DFT results

Calculations on the (111) surface plane of Al (16.3 Å thick film) with r²SCAN yield a density of states within about 0.2 eV of the Fermi level of 0.402 states/eV per atom.

With PBEsol, we obtain for the (100) surface plane of SrCu2S2 (I4/mmm) (11.2 Å thick film) a calculated band gap of 0.3 eV.

With PBEsol, we obtain for the (010) surface plane of Zr4CN3 (C2/m) (8.0 Å thick film) a work function of 3.6 eV.

With SCAN, we obtain for the (0001) surface plane of ordered Si0.5Sn0.5 (P-6m2) (d_slab = 7.0 Å, hydrogen termination) an ionization energy of 4.7 eV.

With PBEsol, we obtain for a (110) film of SiO2 (about 9 Å thick, with Se for the outermost O) a work function of 3.4 eV.

With PBEsol+D3(BJ), we obtain for the (010) surface of Cd3SeTe2 (Imm2) (20.2 Å film) an electron affinity of 4.5 eV.

With LDA (VWN), we obtain for the (0001) surface of AgMg3 (P63/mmc) (7.3 Å film) (remark: doubtful) a density of states within about 0.2 eV of the Fermi level of 0.419 states/eV per atom.

With LDA, we obtain for FePtNi (P3m1) a density of states within about 0.4 eV of the Fermi level of 0.990 states/eV per atom, a spin polarisation near the Fermi level of -46.56 % and a largest spin moment on one atom of 2.728 μB.

Calculations on the (001) surface plane of BiGaO3 (C2/m) (20.7 Å thick film) with PBEsol yield an ionization energy of 5.1 eV.

With r²SCAN, we obtain for the (001) surface plane of HfVO4 (P21) (9.9 Å thick film) an electron affinity of 2.8 eV.

Calculations on the (11-20) surface of Pb3SSeTe (P3m1) (4.4 Å film) with r²SCAN yield an ionization energy of 5.0 eV.

With PBE, we obtain for Si5C3SnGe (Cm) a density of states within about 0.4 eV of the Fermi level of 0.196 states/eV per atom.